We ran ωB97M-V//ωB97X-D3(BJ) on gaseous Ir(O2CH)2 (name: bis(formato)iridium) and found that its Ir 5d character of the orbital vacated on vertical ionization is 72 %, its Ir 6s character of the orbital vacated on vertical ionization is 22 % and its RMS radius of the orbital vacated by vertical ionization is 1.3 Å.
When gaseous IrF2 (name: iridium difluoride) is calculated with ωB97M-V//ωB97X-D3(BJ), the Ir 5d character of the orbital vacated on vertical ionization is 100 % and the RMS radius of the orbital vacated by vertical ionization is 1.0 Å.
We ran ωB97M-V//ωB97X-D3(BJ) on gaseous Ir(allyl)2 (name: bis(allyl)iridium) (remark: spin-contaminated) and found that its Ir 5d character of the orbital vacated on vertical ionization is 54 %, its C 2p character of the orbital vacated on vertical ionization is 39 % and its RMS radius of the orbital vacated by vertical ionization is 1.7 Å.
We ran ωB97M-V//ωB97X-D3(BJ) on gaseous IrClBr (name: bromochloroiridium) and found that its Ir 5d character of the orbital vacated on vertical ionization is 53 %, its Ir 6s character of the orbital vacated on vertical ionization is 40 %, its Cl 3p character of the orbital vacated on vertical ionization is 4 % and its RMS radius of the orbital vacated by vertical ionization is 1.4 Å.
When gaseous Ir(thd) (name: (2,2,6,6-tetramethyl-3,5-heptanedionato)iridium) is calculated with ωB97M-V//ωB97X-D3(BJ), the Ir 5d character of the orbital vacated on vertical ionization is 74 %, the Ir 6s character of the orbital vacated on vertical ionization is 23 % and the RMS radius of the orbital vacated by vertical ionization is 1.3 Å.
We ran ωB97M-V//ωB97X-D3(BJ) on gaseous IrBr(CO)3 (name: bromotricarbonyliridium) and found that its Ir 5d character of the orbital vacated on vertical ionization is 80 %, its Ir 6s character of the orbital vacated on vertical ionization is 17 % and its RMS radius of the orbital vacated by vertical ionization is 1.2 Å.
When gaseous IrCp(NCMe) (name: (acetonitrile)(cyclopentadienyl)iridium) is calculated with ωB97M-V//ωB97X-D3(BJ), the Ir 5d character of the orbital vacated on vertical ionization is 38 %, the C 2p character of the orbital vacated on vertical ionization is 33 %, the Ir 6s character of the orbital vacated on vertical ionization is 22 %, the proportion of the orbital losing an electron on vertical ionization that is not described by the free atoms' occupied shells is 5 % and the RMS radius of the orbital vacated by vertical ionization is 1.9 Å.
We ran ωB97M-V//ωB97X-D3(BJ) on gaseous IrO2H (name: hydridodioxoiridium) and found that its Ir 5d character of the orbital vacated on vertical ionization is 60 %, its Ir 6s character of the orbital vacated on vertical ionization is 25 %, its O 2p character of the orbital vacated on vertical ionization is 10 % and its RMS radius of the orbital vacated by vertical ionization is 1.3 Å.
When gaseous Ir(MeCp)(C2H4) (name: (ethylene)(methylcyclopentadienyl)iridium) is calculated with ωB97M-V//ωB97X-D3(BJ), the Ir 5d character of the orbital vacated on vertical ionization is 49 %, the C 2p character of the orbital vacated on vertical ionization is 47 % and the RMS radius of the orbital vacated by vertical ionization is 1.8 Å.
We ran ωB97M-V//ωB97X-D3(BJ) on gaseous Ir(acac)(CO)2 (name: (acetylacetonato)dicarbonyliridium) and found that its Ir 5d character of the orbital vacated on vertical ionization is 77 %, its Ir 6s character of the orbital vacated on vertical ionization is 19 % and its RMS radius of the orbital vacated by vertical ionization is 1.2 Å.
We ran ωB97M-V//ωB97X-D3(BJ) on gaseous IrO(OH)2 (name: dihydroxooxoiridium) and found that its Ir 5d character of the orbital vacated on vertical ionization is 55 %, its O 2p character of the orbital vacated on vertical ionization is 43 % and its RMS radius of the orbital vacated by vertical ionization is 1.3 Å.
We ran ωB97M-V//ωB97X-D3(BJ) on gaseous Ir(Me-amd)2 (name: bis(N,N'-dimethylacetamidinato)iridium) and found that its Ir 5d character of the orbital vacated on vertical ionization is 83 %, its C 2p character of the orbital vacated on vertical ionization is 13 % and its RMS radius of the orbital vacated by vertical ionization is 1.6 Å.